Calculated properties

r2SCAN run on YPd7Si2 (space group I4/mmm, tetragonal) finished: states at the Fermi level = 0.26 per eV per atom